TaAlSi in Fdd2 by HSE12s+SOC → cell volume per atom 15.3 A^3/atom
LuBi3O4Br4 in I4mm by HSE06+D3(BJ) → hole conductivity effective mass (directional harmonic mean) 0.963 m₀, Voigt–Reuss–Hill shear modulus 30.95 GPa, Young's modulus E in the Hill approximation 76.06 GPa, maximum zone-centre phonon frequency ω_max of the modelled cell 558.7 cm^-1, enthalpy of mixing ΔH_mix from the P4/nmm end members LuOBr and BiOBr 7.932 meV atom⁻¹, ν (Hill average) 0.229
GeHf2SiSb2 in P-4m2 by PBEsol → elastic constant C33 231.1 GPa, elastic constant C44 94.21 GPa, orientationally averaged unscreened plasma frequency 4.440 eV, ab-plane unscreened plasma frequency 5.093 eV, c-axis Drude plasma frequency 2.696 eV, ρ_0λ averaged over transport directions 17.81 10⁻¹⁶ Ω m²
Li2SnGeSeS3 in Cm by HSE06 → cell volume per atom 22.6 A^3/atom
Ge3C in R3m by r2SCAN → ΔH_f 0.56 eV/atom
Na3NbS2Se2 in Fmm2 by HSE06 → calculated E_g^dir 2.329 eV
RbHS in I4/m by PBEsol → lowest optical-branch frequency at the BZ center (negative for an imaginary mode) 44.50 cm^-1, average electronic part of the relative permittivity 3.561, static refractive index n(0) averaged over directions 1.887
ordered Si0.5Ge0.125Sn0.375 in Cm, -1% uniaxial strain along [100] by SevenNet-l3i5 (machine-learned potential) (remark: without LO-TO splitting) → highest phonon wavenumber at q = 0 (without LO–TO splitting) 418 cm^-1